Simulation summary

With DFT (r2SCAN), we obtain for an In atom (bonded to 6 O; 3.56 Å from the defect) at an O vacancy (charge 0; the missing O was bonded to 2 In and 1 Ga; nearest metals Ga at 1.1 Å, In at 2.0 Å, In at 3.0 Å, Zn at 3.2 Å and In at 3.6 Å) in amorphous InGaZnO4 (cooled at 270 K/ps) (remark: such values missed their lab check, which had only other elements; a learned potential made the glass; includes a lasting rearrangement of the glass) a C_Q (e²qQ/h) of ¹¹⁵In of -126 MHz and an electric-field-gradient (EFG) asymmetry η of 0.36. Calculations on an In atom (bonded to 5 O; 2.88 Å from the defect) at interstitial H (charge -1; as a hydroxyl; nearest metals In at 2.3 Å, In at 2.5 Å, Zn at 2.5 Å, In at 2.6 Å and In at 2.8 Å) in amorphous multicomponent oxide with In, Ga and Zn cations in a mole ratio of 4:2:3 with DFT (r2SCAN) (remark: such values missed their lab check, which had only other elements; a learned potential made the glass; metals trap two of the electrons, and in HSE06 such forms are almost never as stable as charge +1) yield a C_Q (e²qQ/h) of ¹¹⁵In of 127 MHz and an electric-field-gradient (EFG) asymmetry η of 0.52. Calculations on an In atom (bonded to 5 O at 2.05 to 2.30 Å) in In2O3 (amorphous) (quenched structure 2, no defects) with DFT (r2SCAN) (remark: such values missed their lab check, which had only other elements; a learned potential made the glass) yield a C_Q (e²qQ/h) of ¹¹⁵In of -119 MHz and an electric-field-gradient (EFG) asymmetry η of 0.50. Calculations on an In atom (bonded to 6 O; 3.42 Å from the defect) at an O vacancy (charge 0; the missing O was bonded to 2 In and 1 Zn; nearest metals Zn at 1.7 Å, In at 1.7 Å, In at 2.1 Å, In at 3.2 Å and In at 3.4 Å) in amorphous In-Zn-O with In:Zn = 1:1 with LAK on r2SCAN geometries (remark: such values missed their lab check, which had only other elements; a learned potential made the glass) yield a C_Q (e²qQ/h) of ¹¹⁵In of 179 MHz. With HSE06 on r2SCAN geometries, we obtain for an In atom (bonded to 5 O; 3.95 Å from the defect) at an O vacancy holding one H (charge +1; as H on metal; the missing O was bonded to 3 In and 1 Zn; nearest metals Zn at 1.6 Å, In at 2.1 Å, In at 2.6 Å, Zn at 3.0 Å and In at 3.0 Å) in amorphous In-Ga-Zn oxide (In:Ga:Zn = 5:1:3) (remark: such values missed their lab check, which had only other elements; a learned potential made the glass) a C_Q (e²qQ/h) of ¹¹⁵In of 230 MHz. With HSE06 on r2SCAN geometries, we obtain for an In atom (neighbours O at 2.04, 2.05, 2.10, 2.24 and 2.32 Å; nearest metal In at 3.06 Å; 2.05 Å from the defect) at an O vacancy (charge +2; the missing O was bonded to 2 In and 1 Ga; nearest metals In at 2.0 Å, In at 2.2 Å, Ga at 2.3 Å, In at 3.6 Å and Zn at 3.8 Å) in amorphous multicomponent oxide with In, Ga and Zn cations in a mole ratio of 10:1:1 (remark: such values missed their lab check, which had only other elements; a learned potential made the glass; includes a lasting rearrangement of the glass) a C_Q (e²qQ/h) of ¹¹⁵In of -264 MHz and an electric-field-gradient (EFG) asymmetry η of 0.61. With HSE06 on r2SCAN geometries, we obtain for an In atom (neighbours O at 2.13, 2.21, 2.23, 2.26 and 2.31 Å; H at 1.82 Å; nearest metal In at 3.06 Å; 1.82 Å from the defect) at interstitial H (charge -1; as H on metal; nearest metals In at 1.8 Å, In at 2.1 Å, Ga at 3.3 Å, Zn at 3.4 Å and In at 3.6 Å) in amorphous multicomponent oxide with In, Ga and Zn cations in a mole ratio of 2:2:1 (remark: such values missed their lab check, which had only other elements; a learned potential made the glass; usually not the lowest form at this charge) a C_Q (e²qQ/h) of ¹¹⁵In of -213 MHz and an electric-field-gradient (EFG) asymmetry η of 0.48. Calculations on an In atom (bonded to 5 O at 2.02 to 2.24 Å) in amorphous multicomponent oxide with In, Ga and Zn cations in a mole ratio of 3:1:2 (quenched structure 4, no defects) with DFT (r2SCAN) (remark: such values missed their lab check, which had only other elements; a learned potential made the glass) yield a C_Q (e²qQ/h) of ¹¹⁵In of -106 MHz and an electric-field-gradient (EFG) asymmetry η of 0.33.